DFT results

Q: What does r2SCAN on HSE06 geometries give for the ($\mathrm{V_{O}}$–$\mathrm{V_{O}}$) defect complex in hexagonal La$_2$O$_3$ in P-3m1, trigonal (charge -3, spin 3/2, on the O site with 4 La at a mean 2.39 Å and the O site with 4 La at a mean 2.39 Å, about C2h symmetry, nucleus: La with 6 O at 2.37 to 2.84 Å, 3.72 Å from the atom with the most spin, mean of 4 alike) (remark: hardly checked against measurements for such a metal; the ground state is unsure; the orbital term is left out, and may be large; the isotropic part lacks core polarization)?
A: The ¹³⁹La isotropic hyperfine coupling constant is 31.6 MHz and the anisotropic HF constant b of ¹³⁹La (defined by A∥ = a + 2b) is -3.61 MHz.